Computed values

Sr3AlO4H (space group I4/mcm), F(O) defect, 1 out of 16 by r2SCAN meta-GGA -> lattice parameter along the a axis 6.780 Å, unit cell dimension c 11.22 Å, mean shortest interatomic distance from the doping site 1.805 Å, relative change in volume per atom 1.742 %
Ga6AlAs4Sb3 (space group Cm), v(Ga)⁰ defect (site 6 of 6), 42-atom cell, chemical potentials of the pure elements by PET-OMat-S (machine-learned potential) -> formation energy E_f 2.42 eV
PdHg (space group P2_13), (001) facet, 10.4 Å thick film by r2SCAN meta-GGA -> surface formation energy 0.78 J/m²
Zr2TiVS8 (space group P-3m1), Cl(S) defect (site 1 of 4), 1 out of 24 by DFT-LDA (remark: doubtful: the moment doesn't fit the electron count, so bands are partly filled on this k-mesh) -> net spin magnetic moment per cell 3.625 μB, maximum atom-resolved spin moment 1.067 μB
InVO4 (space group Cmcm), Se substituting for V, 1 in 6 by r2SCAN+D3(BJ)-ATM -> net spin magnetic moment per cell 1 μB, maximum atom-resolved spin moment 0.246 μB
Ta2TiSiC4 (space group P3m1) by PET-OMAD-S (machine-learned potential) -> volume 12.8 Å³ per atom
Mg2Pb4S5Se (space group Pmm2), Te(S) defect (site 3 of 5), 1 out of 20 by r2SCAN meta-GGA -> lattice parameter along the a axis 4.020 Å, b-axis length 5.899 Å, unit cell dimension c 12.46 Å, ⟨dNN⟩ (dopant site, 6-fold coordination) 3.046 Å, relative change in volume per atom 1.236 %
ZrSnS2Te2, P(S) defect (next to 2 Sn and 1 Zr) in a sheet, 1 out of 12 by DFT (PBEsol) (remark: doubtful) -> WF 5.47 eV
Sc2Ni3Zn (space group P63/mmc), (10-10) surface, 8.6 Å film by r2SCAN+rVV10 -> surface formation energy 2.10 J/m²
WO3 (space group P4/nmm), Fe substituting for W, 25% Fe by DFT (PBEsol) -> net spin magnetic moment per cell 4 μB, maximum atom-resolved spin moment 1.833 μB
PtCo3Ge4 (space group Pm) by PET-OMat-S (machine-learned potential) -> formation energy -0.28 eV per atom
ZrW2Cr3N6 (space group P312) by DFT-LDA -> magnetic moment 0.05 μB/atom
TiAl (space group Pmma), (010) facet, 17.4 Å thick film by AM05 -> N(E) within ~0.2 eV of EF 1.095 states/eV per atom
Ca4Pt3 (space group R-3m) by DFT (PBEsol) -> formation energy -0.78 eV per atom
YCuBi2 (space group P4/nmm), (100) facet, 9.0 Å thick film by r2SCAN+D3(BJ) -> surface formation energy 0.90 J/m²
Ta2NbMoS8 (space group Pmm2) by DFT-LDA -> N(E) within ~0.4 eV of EF 0.570 states/eV per atom
zinc-blende InSb (space group F-43m), Pd substituting for In, 1 in 16 by MACE-MPA-0 (machine-learned potential) -> energy of substitution 0.04 eV
InSbSe3, v(Sb)⁰ defect in a sheet, 35 atoms/cell by r2SCAN meta-GGA (remark: doubtful) -> WF 5.76 eV
Si2CGe (space group Fmm2), (100) facet, 7.0 Å thick film by HSE06 hybrid DFT (remark: doubtful: it includes the strain energy of another functional's geometry) -> surface formation energy 1.17 J/m²
Sr2LaRh (space group Cm), neutral Rh vacancy, 36-atom cell, from the pure elements by r2SCAN+SOC (remark: doubtful: it includes the strain energy of another functional's geometry) -> formation energy E_f 1.00 eV
Sr4BiP2 (space group I-42d) by r2SCAN meta-GGA -> lattice parameter along the a axis 9.627 Å, unit cell dimension c 9.506 Å
V5Al (space group Cmmm) by r2SCAN+D3(BJ) -> volume 13.3 Å³ per atom
Ir2InO6 (space group P-31m), He(i)⁰ defect, 27 atoms/cell by HSE06 hybrid DFT -> net spin magnetic moment per cell 9 μB, maximum atom-resolved spin moment 0.752 μB
PdPtSe2O6 (space group P-1) by r2SCAN+rVV10 -> K0 29 GPa